{"compound": "Ag₇Li", "space_group": "Fm3̄m", "method": "PBEsol", "ΔEf [eV/atom]": -0.07}
{"compound": "Na₄IF₃", "space_group": "Pm3̄m", "method": "r²SCAN", "remark": "doubtful: it includes the strain energy of another functional's geometry", "ΔEf [eV/atom]": -2.25}
{"compound": "PbAs₂O₆", "space_group": "P3̄1m", "method": "revTPSS", "ΔEf [eV/atom]": -1.30}
{"compound": "NbTiN₂", "space_group": "P3̄m1", "method": "PBE", "remark": "doubtful: it includes the strain energy of another functional's geometry", "ΔEf [eV/atom]": -1.42}
{"compound": "Sr3PbSe4", "space_group": "Pm-3m", "method": "PET-OMAD-S (machine-learned potential)", "ΔEf [eV/atom]": -1.70}
{"compound": "Ga₃Sr₃SiGe₂H₃", "space_group": "R3", "method": "LDA", "ΔEf [eV/atom]": -0.58}
{"compound": "TiVTa₂C₂", "space_group": "P3m1", "method": "PBEsol", "ΔEf [eV/atom]": -0.58}
{"compound": "zinc blende CdSe", "space_group": "F4̄3m", "method": "PBEsol", "ΔEf [eV/atom]": -0.56, "observed": "CdSe (α, P63mc): formation enthalpy -0.7416 eV/atom (298.15 K, selected value from second and third law evaluations, vapour pressure and EMF)"}
{"compound": "InAl2PAs2", "space_group": "I-4m2", "method": "PBEsol", "ΔEf [eV/atom]": -0.37}
{"compound": "WVTaC₂", "space_group": "R3m", "method": "PET-OMat-S (machine-learned potential)", "ΔEf [eV/atom]": -0.41}
{"compound": "CaF₂", "space_group": "Fm3̄m", "method": "revTPSS", "ΔEf [eV/atom]": -3.93, "observed": "formation enthalpy -1220 kJ/mol (298 K)"}
{"compound": "CuI", "space_group": "Cmcm", "method": "revPBE", "ΔEf [eV/atom]": -0.04, "observed": "CuI (marshite, F-43m): formation enthalpy -67.8 kJ/mol (298 K)"}